Computed values

[DFT (PBE)] ScHfRu2 in P4/mmm, no. 123, (110) surface, 4.6 Å film: calculated band gap = 0.00 eV
[DFT (r2SCAN)] VFe in Pm-3m, (110) surface, 8.0 Å film (remark: doubtful): density of states within about 0.2 eV of the Fermi energy = 0.915 states/eV per atom, electron spin polarization in an energy window around EF = -11.26 %, highest spin moment of any atom = 2.038 μB
[PET-OMAD-S (machine-learned potential)] Zn2AsBr in R3m, no. 160: cell volume per atom = 24.9 Å³/atom
[RPBE] Si5C3Ge2 in C2, no. 5, (100) surface, 15.3 Å film (remark: doubtful: it includes the strain energy of another functional's geometry): surface formation energy = 1.35 J m-2
[DFT (PBEsol)] ordered SrZr0.5Ti0.5O3 in I4/m, no. 87, point defect F_O (4-fold site), 8.33% F: unit cell dimension a = 5.642 Å, cell parameter along the c axis = 8.092 Å, ⟨dNN⟩ (dopant site, 2-fold coordination) = 2.175 Å, atomic volume change ΔΩ/Ω0 = 1.292 %
[PBE+D3(BJ)] ordered Zr0.5Ti0.5S2 in P-3m1, no. 164, neutral point defect V_Ti, 24-atom cell, from the pure elements: energy of formation = 7.57 eV
[DFT (PBEsol)] SiCO4 in P2, no. 3, neutral point defect V_O (site 3 of 6), 36-atom cell, from the pure elements: energy of formation = 4.96 eV
[MACE-MPA-0 (machine-learned potential)] Mg2ZnO3 in P21/m, no. 11: cell volume per atom = 9.8 Å³/atom
[PET-MAD-S 1.6 (machine-learned potential)] Nb2N3 in P-3m1, no. 164, (10-10) surface, 7.8 Å film: surface formation energy = 2.46 J m-2
[DFT (PBEsol)] ordered In0.8Ga0.2As0.8Sb0.2 in Cm, no. 8, neutral point defect As_In (site 2 of 4), 30-atom cell: average outward breathing displacement of the defect's nearest neighbours = -0.027 Å, maximum change in position of a host atom = 0.048 Å
[B3LYP] silicon(IV) oxide (SiO2) in C2, no. 5: calculated width of the largest electronic gap close to EF = 7.701 eV, calculated highest occupied to lowest unoccupied eigenvalue gap = 7.701 eV; vs experimental value: SiO2 (phase not stated): band gap 9.0 eV (indirect)
[DFT (PBEsol)] FeSi-type osmium monosilicide in P213, no. 198, (001) surface, 4.7 Å film: surface formation energy = 2.75 J m-2
[DFT (PBE)] Mo4Re in C2/m, (100) surface, 6.4 Å film: calculated band gap = 0.00 eV
[DFT (PBEsol)] ordered Hg0.5Zn0.5S0.5Se0.5 in R3m, no. 160, neutral point defect V_Zn (next to 4 S), 48-atom cell: average outward breathing displacement of the defect's nearest neighbours = 0.029 Å, maximum change in position of a host atom = 0.295 Å
[DFT (PBEsol)] ilmenite-type magnesium metastannate in R-3, no. 148, (0001) surface, 4.7 Å film: IP = 5.62 eV
[DFT (PBE)] indium monoantimonide-I: bulk elastic modulus = 37 GPa; vs experimental value: bulk modulus 47 GPa (zincblende)
[DFT (PBE)] MoSiC2 in R3m, no. 160, point defect Ga_Si, 1 in 7: unit cell dimension a = 3.148 Å, cell parameter along the c axis = 16.62 Å, ⟨dNN⟩ (dopant site, 4-fold coordination) = 2.072 Å, atomic volume change ΔΩ/Ω0 = 1.394 %
[DFT (PBE)] orthorhombic TiNiSi in Pnma, no. 62, (001) surface, 14.1 Å film: work function φ = 3.87 eV
[DFT (PBE)] TaSiC2 in R3m, no. 160, (11-20) surface, 8.0 Å film: density of states within about 0.2 eV of the Fermi energy = 0.230 states/eV per atom
[DFT (PBEsol)] WGe in P213, (001) surface, 10.0 Å film: density of states within about 0.2 eV of the Fermi energy = 0.553 states/eV per atom
[hybrid DFT (HSE06)] Pb2SnSe3 in Immm, no. 71, (100) surface, 8.5 Å film: electron affinity (EA) = 3.37 eV
[DFT (PBEsol)] Li2MnO2F in Cc, (010) surface, 4.4 Å film: electron affinity (EA) = 3.66 eV
[DFT (PBE)] rutile SnO2 in P42/mnm, (100) surface, 4.8 Å film: mean nearest-neighbour (NN) spacing = 2.026 Å, film thickness measured between the outermost atomic centers = 4.513 Å, closest atom–atom distance = 2.020 Å
[DFT (LDA)] TaMoS2Se2 in P-6m2, neutral S vacancy, 24-atom cell: density of states within about 0.4 eV of the Fermi energy = 0.527 states/eV per atom